Computed values

1. GaSiO3(10-11) surface [P-31m], 10.1 Å film: r2SCAN ionisation energy 7.22 eV
2. AgGaSe2 (silver gallium selenide) [P-4m2], neutral Ag(Se) defect, 32-atom cell, from the pure elements: r2SCAN E_form 2.76 eV
3. Na4NiPdCr2F14 [C2/m]: PBEsol (remark: doubtful: the cells may be in different spin or electronic states, so their differences needn't come from the stated change) calculated band-gap energy 0.76 eV
4. SrAu2Al2, (100) film, about 9 Å thick (on the ordered crystal's own axes), with In for the outermost Al: HSE06 workfunction 3.93 eV
5. Ti3Ta2Al2C3 [R3m], Hg(Al) defect (next to 6 Al, 3 Ta and 3 Ti), 1 in 8: r2SCAN lattice constant a 3.091 Å, c 48.89 Å, mean distance between the dopant and its 12 nearest neighbours 3.001 Å, relative change in mean atomic volume 0.902 %
6. BaPdP [I4_1md]: OFR2 (remark: doubtful: it includes the strain energy of another functional's geometry) formation enthalpy -0.99 eV/atom
7. AlGe13C2 [Cm], close pair: r2SCAN lattice constant a 12.76 Å, b lattice parameter 15.24 Å, c 9.086 Å, closest separation of the Al atom pair 2.619 Å
8. CaO2 (calcium peroxide) [C2/c], (0 1 0) surface, 7.1 Å film: PBEsol EA 1.50 eV
9. δ-Al3Ni2, Mn(Al) defect (6-fold site), 1 in 18: TM (remark: doubtful: it includes the strain energy of another functional's geometry) substitutional energy 1.52 eV
10. Zr2NbSi2 [P4/mbm]: SevenNet-l3i5 (machine-learned potential) formation enthalpy -0.84 eV/atom
11. Si4CGe3(11-20) surface [P3m1], 3.7 Å film: r2SCAN EA 4.40 eV
12. Cu3GeTe4 [I-42m], neutral V(Cu) defect (site 1 of 2), 32-atom cell, from the pure elements: vdW-DF3-opt1 (remark: doubtful: it includes the strain energy of another functional's geometry) E_form 0.58 eV
13. Hg2ZnS3(1 0 0) surface [Cmc2_1], 12.1 Å film: HSE06 γ_surf 0.19 J m⁻²
14. cubic perovskite SrFeO3 [Pm-3m], Zn substituting for Fe, 1 in 8: r2SCAN lattice constant a 3.831 Å, mean distance between the dopant and its 6 nearest neighbours 2.031 Å, relative change in mean atomic volume 0.394 %
15. AlInN2 [Cmmm]: r2SCAN G_VRH 70.00 GPa, modulus of elasticity (Hill average) 183.6 GPa, enthalpy of mixing ΔH_mix from the P42/mnm end members AlN and InN 46.72 meV/atom, Poisson's ratio (Voigt–Reuss–Hill average) 0.311, HV (empirical estimate) 10.57 GPa, longitudinal wave velocity of the polycrystalline aggregate 6.962 km/s
16. Hf2Sn2S7Se [P3m1], In(Sn) defect (next to 6 S), 1 in 6: r2SCAN+D3(BJ) net spin magnetization integrated over the cell 0.973 Bohr magnetons, maximum local spin moment 0.095 Bohr magnetons